Calculated properties

A freestanding sheet of Pt2SnTeS2Se3 was studied in PBE (remark: doubtful), where its electron affinity equals 4.66 eV.